Calculated properties

We ran DFT-PBEsol on a neutral Fe vacancy in C15 ZrFe2 [Fd-3m] (24-atom cell) and found that its average nearest-neighbor outward relaxation at the defect site is -0.007 Å and its max. displacement of host atoms is 0.024 Å.
When neutral Cu_I in zincblende cuprous iodide (32-atom cell) is calculated with DFT-PBE, the average nearest-neighbor outward relaxation at the defect site is -0.189 Å and the max. displacement of host atoms is 0.189 Å.